| Formula | Symmetry | System | Theory | Remark | Energy relative to the ordered Amm2 structure [meV per atom] |
|---|---|---|---|---|---|
| ordered In₀.₅Ga₀.₅BP₂ | C2 | C2 configuration | WC | doubtful: it includes the strain energy of another functional's geometry | -9.657 |